## Ti3GeO8 [C2/m]
r2SCAN results
cell length a: 9.094 Å
b lattice parameter: 5.881 Å
c-axis lattice parameter: 4.550 Å
ρ: 4.698 g/cm³
average nearest-neighbor distance: 1.914 Å
β angle of the conventional unit cell: 90.15 deg

## tetragonal InCd2AgS4 [No. 121]
PBE0 results
lowest optical-branch frequency at the BZ center (negative for an imaginary mode): 47.39 cm^-1

## ZnSnN2 [R3m]
PBEsol results
volume: 13.5 Å3/atom

## tetragonal Ir3Nb2Mg [No. 123]
PBEsol results
bulk modulus B_0: 208 GPa

## rhombohedral ordered HgS0.4Te0.6 [No. 160]
r2SCAN results
formation energy from the elements: -0.17 eV atom⁻¹

## Cd3Zn4Te7 [R3m]
SevenNet-l3i5 (machine-learned potential) results
formation energy from the elements: -0.46 eV atom⁻¹

## cubic InCu4Mn [No. 216], +2% [110] uniaxial strain
PBEsol+DMFT results
theoretical band gap E_g: 0.00 eV

## tetragonal Ag3ScSr2 [No. 123]
HSE06 results
remark: without LO-TO splitting
top zone-centre optical mode: 156 cm^-1

## NiIn2 [Fm-3m]
PBEsol results
C44: 36.21 GPa
Drude ħω_p (rms average over x, y and z): 7.692 eV
product of resistivity and electron mean free path, averaged over directions: 8.302 10⁻¹⁶ Ω m²
Poisson's ratio from the Hill-averaged bulk and shear moduli: 0.315
longitudinal sound velocity v_l (polycrystalline): 4.188 km s⁻¹
transverse wave speed c_T in a polycrystalline solid: 2.177 km s⁻¹

## rhombohedral SnZrHfS6 [No. 146], in the HfTiSnS6 lattice
rVV10 results
remark: without LO-TO splitting
top zone-centre optical mode: 329 cm^-1

## tetragonal GaAgBaGe2 [No. 119]
PBEsol results
theoretical band gap E_g: 0.00 eV

## rhombohedral CoNa2O2 [No. 166]
r2SCAN results
formation energy from the elements: -1.14 eV atom⁻¹

## monoclinic Zn5MgSSe5 [No. 6]
r2SCAN results
cell length a: 6.946 Å
b lattice parameter: 4.001 Å
c-axis lattice parameter: 9.813 Å
ρ: 4.737 g/cm³
average nearest-neighbor distance: 2.426 Å
β angle of the conventional unit cell: 90.06 deg

## hexagonal Al6PdGe2 [No. 189]
OFR2 results
formation energy from the elements: -0.15 eV atom⁻¹

## trigonal ordered Sn0.5Ge0.5 [No. 156]
HISS results
volume: 27.8 Å3/atom

## rhombohedral AuCsF6 [No. 148], -1% biaxial strain parallel to (10-10)
vdW-DF-C09 results
theoretical band gap E_g: 1.84 eV